With r2SCAN+rVV10, we obtain for the band of the O-H stretch of hydrogen-bonded OH bonded to Si (the lower in wavenumber of 2 such; one mode per cell) at the reacting site after the step Hf-O-H* + InMe3 → Hf-O-InMe2* + CH4 (earlier: HfCl4 binds at O-H and loses Cl as HCl, then H2O replaces the grafted group's Cl with OH, releasing HCl (three times)) on α-cristobalite SiO2(101) with 4.9 single silanols per nm² (1.6 nm² cell) (remark: the product may have lower forms) a mean length of the stretching bonds of 1.002 Å, a Cartesian force constant between the bond's two atoms (along the bond) of 32.1 eV/Å² and a hydrogen-bond length from H to O of 1.63 Å.